Calculated properties

DFT (r2SCAN) predicts that Ca2PbHfSi2O10 (P-1, #2) has a modulus of rigidity of 65 GPa and a Young modulus of 165 GPa.